[rev-vdW-DF2] AlH2/CoAl(110) with mixed Al/Co termination: Bader charge on the adsorbate (net) = 0.64 e, Δφ on adsorption at 0.91 nm² per adsorbate = -0.01 eV, highest harmonic wavenumber of the adsorbate = 1881 cm^-1
[PBE0-D3(BJ)/SMD//B3LYP-D4] wet chemical oxidation of the Si-Sn bond in SiGeSn (cluster model SiH2(OH)-SnH3) by aqueous H2O2, 3 further explicit waters, etchant at 1 mol/L, multistep oxidation (remark: this method missed its lab check; the change with temperature is unreliable; a lower path may exist): log10 of the reaction rate per bond in 1/s from the Eyring equation at 80 °C with 1 M etchant = 0.4
[r²SCAN ΔSCF on r²SCAN+rVV10 geometries] Mo(110) surface with a 1/2 ML (2×1) oxygen overlayer in threefold sites, C atom (bonded to 3 H and O) of intact adsorbed MeOH, coverage 0.89 per nm² (remark: not checked against measurements): core-level C 1s binding-energy shift (relative to C bonded to 3 H and O in gaseous MeOH, after adding the adsorbate-free surface's work function) = -0.62 eV, initial-state part of the C 1s shift (relative to C bonded to 3 H and O in gaseous MeOH, after adding the adsorbate-free surface's work function) = 1.90 eV, final-state (screening) part of the C 1s shift (relative to C bonded to 3 H and O in gaseous MeOH, after adding the adsorbate-free surface's work function) = -2.52 eV
[r²SCAN+rVV10] SiO2 in the amorphous state, reaction Si-O + NH3 → Si-NH2 + H-O of one molecule with one Si-O bond, at one 1.63 Å bond picked as typical, with the attacked Si bonded to 4 O, and the leaving O to 2 Si at an angle of 125° to the bond, before the molecule comes (remark: a learned potential made the glass): net charge on the attacked Si by Bader partitioning = 3.27 e, q_Bader(leaving O) = -1.63 e
[r²SCAN on r²SCAN+rVV10 geometries] InGaZnO4 (amorphous, bare surface), surface Zn atom (bonded to 2 O, and to C of the adsorbate; 2.9 Å below the adsorbate-free surface's top heavy atom) beside intact adsorbed hexafluorobutadiene, coverage 0.86 per nm² (remark: one small patch, and a learned potential made the glass; a bond of the surface opens): net Bader charge of the zinc atom in the ground state = 1.11 e, QTAIM charge of Zn in the presence of the core hole, including the hole's charge = 1.67 e
[r²SCAN-D4/SMD//B3LYP-D4] SiF3–OSi(OH)F2 + H3O⁺(aq) (Si–O acid hydrolysis, SiO2 cluster model), 3 further explicit waters, etchant at 1 mol/L, associative path (remark: this method missed its lab check; probably too high, as the hydronium must stay beside the bond): largest free energy barrier at 25 °C measured from the reactants or any preceding minimum = 60.7 kJ/mol, log10 of the reaction rate per bond in 1/s from the Eyring equation at 25 °C with 1 M etchant = 2.2
[PBE0-D3(BJ)] gaseous W(NtBu)2(OMe)2: d_W-N (central atom-ligand bond) = 1.748 angstrom, d_W-O (central atom-ligand bond) = 1.887 angstrom, intrinsic atomic orbital charge on the central W = 1.64 e, net atomic charge of the central tungsten atom by Bader partitioning = 2.70 e
[r2SCAN meta-GGA] 3C-SiC:P (F-43m, 0.926% of Si sites, [P] = 4.5×10²⁰ cm⁻³), periodic array of neutral dopants, at the undoped r2SCAN lattice, no spin-orbit coupling (remark: not checked against measurements): n/ND = 1
[PW6B95-D3(BJ)//ωB97X-D3(BJ)] gas-phase ligand-exchange reaction GaF3 + SiH3N(CH3)2 → Ga(N(CH3)2)F2 + SiH3F (remark: not checked against measurements): ΔH_rxn at 298 K = -57.4 kJ/mol
[harmonic transition-state theory on optB88-vdW//rev-vdW-DF2] I loss from Ta(NH2)I3* to give Ta(NH2)I2* and I* on the N-terminated (10-11) facet of epsilon-TaN (remark: the same calculation in rev-vdW-DF2 missed its lab check on barriers; further bonds break past the saddle): log10 of the rate constant of the forward reaction in s⁻¹ at 200 °C = 11.9, log10 of the rate constant of the forward reaction in s⁻¹ at 300 °C = 12.0, log10 of the rate constant of the forward reaction in s⁻¹ at 400 °C = 12.0, base-10 logarithm of the per-site reverse rate constant in s⁻¹ at 300 °C and unit coverages = 7.0
[RPBE on rescaled r²SCAN geometries] NiSi2 (Fm-3m), free-standing 0.61 nm diameter [100] nanowire, 12 atoms per repeat, as Ni4Si8, 300 K, current along the wire (remark: not checked against measurements; partly reconstructed from the ideal cut; run without spin, though it may be magnetic): ballistic quantum conductance at ΔEF = -0.2 eV = 2.07 G₀, ballistic quantum conductance at ΔEF = -0.1 eV = 2.36 G₀, ballistic quantum conductance at ΔEF = +0.1 eV = 2.97 G₀, ballistic quantum conductance at ΔEF = +0.2 eV = 2.95 G₀
[r²SCAN+rVV10] hydroxylated (-111) face of monoclinic-phase HfO2 with singly coordinated OH at 2.3 nm⁻² and bridging OH at 2.3 nm⁻², gain peak (mostly the O-H stretch of hydrogen-bonded OH bonded to two Hf; the lower in wavenumber of 2 such) in the infrared difference spectrum (after less before, reacting groups only, field normal to the surface, 20 cm-1 line width) of the step O-H* + HfI4 → O-HfI3* + HI, 1.3 nm² cell (remark: such values missed their lab check in r2SCAN+rVV10; the product may have lower forms): harmonic wavenumber = 2973 cm^-1
[transition-state theory on r²SCAN+rVV10] pristine W(110), tetrakis(tert-butoxo)hafnium adsorbed on a full inhibitor layer of 3-hexyne (bound by hexyne → C6H9* + ½ H2; 3.4 per nm²), 1.48 nm² cell, gas at 10 Pa (remark: not checked against measurements; with estimated vibrations): log10(equilibrium coverage) of the molecularly adsorbed species at 250 °C, as a fraction of sites and with reactions neglected = -9.6
[DFT (PBEsol)] Fe (Im-3m), cleavage through a sheet of Cu on Fe sites in the (110) plane, 4.55 Cu per nm² or 1 per 4 primitive cells of the plane, neutral cell, cut between atomic planes 1.97 Å apart: cleavage stress σ at an opening of 2.2 Å (unrelaxed) = 6.89 GPa
[r2SCAN meta-GGA] amorphous InGaZnO_x (In/Ga/Zn molar ratio 1/3/2), O atom (bonded to 1 Ga and 2 Zn; 1.86 Å from the defect) at an O vacancy holding two H (charge +2; as one H on metal and a hydroxyl; the missing O was bonded to 2 Ga and 1 Zn; nearest metals Ga at 1.7 Å, Zn at 1.9 Å, Ga at 2.5 Å, Ga at 3.1 Å and In at 3.5 Å) (remark: not checked against measurements; a learned potential made the glass; without the cell's charged background, about 0.2 eV higher per unit of positive charge; with the core hole its sign may differ): O 1s binding energy shift in the initial-state approximation, relative to the O mean in the pristine film = -0.10 eV, O 1s binding energy shift in the initial-state approximation, relative to the same atom without the defect = 0.32 eV
[DFT-LDA] polar orthorhombic (Pca21) ZrO2 with Y on 6.25% of the cation sites, Sc on 6.25% of the cation sites and compensating vacancies on 3.12% of the O sites, stress-free, one quasi-random Zr28Y2Sc2O62 cell, uniform polarization reversal with oxygen crossing the cation planes, through Pbcm (remark: the same calculation in r2SCAN+rVV10 missed its lab check; a more distorted form of the stress-free polar phase is lower; real films switch at far lower fields): intrinsic switching field from the maximum slope of the energy path, forward = 17.1 MV/cm, intrinsic coercive field from the maximum slope of the switching path, backward = 17.7 MV/cm
[r²SCAN ΔSCF on r²SCAN+rVV10 geometries] Ir(111) surface with a 1/4 ML (2×2) oxygen overlayer in fcc hollow sites, C atom (bonded to 3 H and N; C-N 1.38 Å) of intact adsorbed SiMe3(NMe2), coverage 0.98 per nm² (remark: not checked against measurements; at best metastable, as a reacted form is lower): C 1s binding energy plus the adsorbate-free surface's work function, minus the 1s binding energy of C bonded to 3 H and one N in gas-phase Me3SiNMe2 = -0.74 eV, C 1s core-electron binding-energy shift excluding final-state screening, relative to C coordinated by 3 H and N in gas-phase SiMe₃(NMe₂), once the work function of the surface without adsorbates is added = 2.50 eV, final-state contribution to the C 1s core-level shift relative to C bonded to 3 H and N in gas-phase SiMe3(NMe2) (work function of the adsorbate-free surface added) = -3.24 eV
[ωB97X-D3(BJ)] activated complex of the gas-phase reaction between SiCl(CH3)3 and Si(NH2)(OSiH3)3 yielding Si(CH3)3(NHSi(OSiH3)3) and HCl, singlet path, step 2 of 2; second reactant: a molecular model of an amino group on oxide; surface modeled: silicon oxynitride: abs(ν_imag) = 568 cm^-1, net Hirshfeld charge on the first reactant moiety = -0.03 e
[PBEsol + Boltzmann transport with a constant relaxation time] LuNi2 Laves phase (Fd-3m), r2SCAN structure (remark: the same calculation in r2SCAN missed its lab check on Hall coefficients for a constant mean free path): ordinary Hall coefficient R0 in the weak-field limit at 295 K (negative for electron-like carriers) = 3.15 ×10⁻¹⁰ m³/C
[r²SCAN+rVV10] one Ni atom on suspended graphene with a C mono-vacancy under 2% tensile biaxial strain, where it lands, in a periodic sheet of 71 atoms: E_vac − EF on the atom's side = 4.19 eV
[r2SCAN meta-GGA] wurtzite ZnO (P63mc), In on Zn's site, charge +1, atom: O with 3 Zn at 2.00 to 2.02 Å and 1 In at 2.06 Å, 2.1 Å from the defect: net Bader charge on O in the ground state = -1.26 e, change in O Bader charge relative to the perfect crystal = 0.01 e
[HSE06-D3(BJ)//r²SCAN+rVV10] uncovered monoclinic ZrO2 (-111), reaction Zr* + 2 BCl3(g) → [2 B in Zr's place, with 2 Cl adsorbed]* + ZrCl4(g) at a top Zr atom (originally bonded to 6 O), 1.33 nm² cell (remark: not checked against measurements): conversion reaction energy = -4.89 eV
[rev-vdW-DF2] Ti(CH3CH(CH3)O) adsorbed on Si/Ti-terminated C54-TiSi2(131) (axes a < b < c) (remark: this method missed its lab check): formation energy taking Ti(s), CH4(g), H2O(g) and H2(g) as the reference states = -0.17 eV
[r²SCAN+rVV10//rev-vdW-DF2] solid Ti(C11H13N3)(NMe2)2 (C11H13N3 has SMILES CN(Cc1ccc[n-]1)Cc1ccc[n-]1), molecular crystal, space group P212121, 4 formula units per primitive cell (remark: the same calculation in rev-vdW-DF2 missed its lab check on differences between like compounds): ΔE_sub (static, no vibrations) = 130.2 kJ/mol, enthalpy of sublimation at 298 K, estimated as the static sublimation energy minus 2RT = 125.2 kJ/mol